DFT results

According to r2SCAN+rVV10, PbSe2 (Pa-3, No. 205) has a compression modulus of 43 GPa. At the r²SCAN level, Y2ON (C2/c) shows a compression modulus of 165 GPa. According to r²SCAN, Pd2In2Al (P-3m1, No. 164) has a compression modulus of 118 GPa. According to r²SCAN, Pd3Si (Pnma) has a compression modulus of 175 GPa. At the r²SCAN level, SrRh4Sb12 (Im-3, No. 204) shows a compression modulus of 92 GPa. At the r²SCAN level, EuGa2 (P6/mmm, No. 191) shows a compression modulus of 52 GPa. At the r²SCAN level, PdPtZn (Cmmm, No. 65) shows a compression modulus of 194 GPa. According to r²SCAN, B2 ZrRu has a compression modulus of 193 GPa.